DFT results

BEEF-vdW run on Ge8Si5Sn3 in R3m finished: density of states within about 0.4 eV of the Fermi energy = 0.062 states/eV per atom
HISS run on Hf3Ti4N7 in R-3m finished: density of states within about 0.4 eV of the Fermi energy = 0.285 states/eV per atom
r2SCAN+rVV10 run on melilite-type Ba2CuGe2O7, P-on-O substitution (PO) (next to 2 Ge), 1 in every 28 substituted finished: total magnetic moment per cell = 5 μ_B, maximum site-projected spin moment = 0.682 μ_B
HSE run on (10-10) AgCa2 surface in P-62m, thickness t = 7.1 Å (remark: doubtful: it includes the strain energy of another functional's geometry) finished: E_surf = 0.54 J/m2
PET-OMAD-S (machine-learned potential) run on MoS2Te2W in Pm, nanosheet, 1 ML (remark: doubtful: it includes the strain energy of another functional's geometry) finished: ΔHf = -0.53 eV atom⁻¹
GGA-PBEsol run on NbTaW6 in Cmmm, neutral Nb vacancy defect (VNb), 32 atoms per supercell finished: density of states within about 0.4 eV of the Fermi energy = 0.528 states/eV per atom
GGA-PBEsol run on PdZn7 in Fm-3m, neutral Pd-on-Zn antisite (next to 2 Pd and 10 Zn), 32-atom cell finished: density of states within about 0.4 eV of the Fermi energy = 0.229 states/eV per atom
r²SCAN run on CrB-type nickel monoboride, Sn-on-Ni substitution (SnNi), 1 in every 12 substituted finished: energy of substitution = 5.42 eV
HSE12 run on Al2LaSc in Fm-3m finished: density of states within about 0.4 eV of the Fermi energy = 0.299 states/eV per atom
GGA-PBEsol run on Au2BiCu2Sn in I4mm, Zn-on-Au substitution (ZnAu) (next to 1 Au, 4 Bi, 4 Cu and 1 Sn), 1 in every 10 substituted finished: energy of substitution = 0.23 eV
r²SCAN run on Mg2Pb3S3Se2 in R-3m, (11-20) surface, 4.0 Å film finished: calculated smallest direct gap = 2.762 eV
WC run on AgBaSbSe3 in P21/m (remark: doubtful: it includes the strain energy of another functional's geometry) finished: ΔHf = -0.82 eV atom⁻¹